First-principles data

When MgZnO2 (Pmc21) with Sb on 6.25% of the Zn sites (1.3×10²¹ cm⁻³) (ordered alloy, periodic array of neutral dopants, at the undoped r2SCAN lattice, lowest competing form, site symmetry m) is calculated with DFT (r2SCAN) (remark: not checked against measurements), the energy relative to the preferred form with site symmetry m is 0.06 eV, the mean nearest-neighbor distance of Sb is 2.154 Å, the shortest nearest-neighbor distance of Sb is 2.145 Å, the longest nearest-neighbor distance of Sb is 2.174 Å and the displacement of Sb from the lattice site is 0.04 Å.